Simulation summary

1. MoO3, sheet, -1% uniaxial strain in its plane, at right angles to a shortest lattice vector: MACE-MPA-0 (machine-learned potential) total energy per atom referenced to zero strain 0.330 meV atom⁻¹, uniaxial stress as force per unit width (positive for tension) -0.609 N/m
2. NiCoFe (#156), -1% axial strain in the [0001] direction: MACE-MPA-0 (machine-learned potential) total energy per atom referenced to zero strain 0.948 meV atom⁻¹, σ_uniaxial (tensile > 0) -2.692 GPa
3. ordered Sn0.4Si0.1Ge0.5 (#44), +3% axial strain in the [010] direction: GFN1-xTB (tight binding) total energy per atom referenced to zero strain 3.495 meV atom⁻¹, σ_uniaxial (tensile > 0) 1.296 GPa
4. ordered GeS0.5Se0.5, nanosheet, isotropic in-plane strain of +1%: LDA total energy per atom referenced to zero strain 1.658 meV atom⁻¹, avg. in-plane σ_2D (tension > 0) 0.711 N/m
5. HfZrTi2Si4 (Pm), +1.5% uniaxial strain along [010]: PET-OMAD-S (machine-learned potential) total energy per atom referenced to zero strain 2.091 meV atom⁻¹, σ_uniaxial (tensile > 0) 2.797 GPa
6. NiFe3Li4O8 (#166), (0001)-plane biaxial strain: -3.6%, cell clamped out of plane: PBEsol (remark: doubtful) total energy per atom referenced to zero strain 28.48 meV atom⁻¹
7. MoReS3Se, sheet, -0.5% biaxial strain in its plane: MACE-MPA-0 (machine-learned potential) total energy per atom referenced to zero strain 0.948 meV atom⁻¹, avg. in-plane σ_2D (tension > 0) -0.995 N/m
8. Ni4SiGeO8 (#216), (001)-plane biaxial strain: -4.5%, cell clamped out of plane: CHGNet 0.3.0 (machine-learned potential) total energy per atom referenced to zero strain 59.52 meV atom⁻¹, half-trace of the in-plane stress tensor (compression negative) -25.37 GPa
9. ZnCdSSe (#8), +3% isotropic strain within the (010) plane: Stillinger-Weber (force field) total energy per atom referenced to zero strain 16.77 meV atom⁻¹, half-trace of the in-plane stress tensor (compression negative) 3.672 GPa
10. AlBN2 (#44), +0.8% axial strain in the [010] direction: PBE+D3(BJ) total energy per atom referenced to zero strain 0.065 meV atom⁻¹, σ_uniaxial (tensile > 0) 0.281 GPa
11. AlGaIn2N4 (#6), +2% axial strain in the [001] direction: PET-MAD-S 1.6 (machine-learned potential) total energy per atom referenced to zero strain 3.536 meV atom⁻¹, σ_uniaxial (tensile > 0) 4.274 GPa
12. zinc-blende SiC, uniaxially strained by +3% along [110], zero transverse strain: PBE total energy per atom referenced to zero strain 13.71 meV atom⁻¹, σ_uniaxial (tensile > 0) 13.63 GPa
13. ordered Sn0.5Ge0.5Te (#123), +1% isotropic strain within the (001) plane: PET-OMat-S (machine-learned potential) total energy per atom referenced to zero strain 2.162 meV atom⁻¹, half-trace of the in-plane stress tensor (compression negative) 1.121 GPa
14. MoTiZr2Si8 (#3), uniaxially strained by +2% along [100], zero transverse strain: PET-OMat-S (machine-learned potential) total energy per atom referenced to zero strain 4.867 meV atom⁻¹, σ_uniaxial (tensile > 0) 5.019 GPa
15. BaSrTi2O6 (Fm-3m), -1.5% biaxial strain in the (111) plane: rigid-ion Morse (force field) total energy per atom referenced to zero strain 6.888 meV atom⁻¹, half-trace of the in-plane stress tensor (compression negative) -6.066 GPa
16. hessite (Ag2Te), shear strain of +1.5% between the [010] and [100] directions: PBE total energy per atom referenced to zero strain 0.254 meV atom⁻¹, stress in shear 0.233 GPa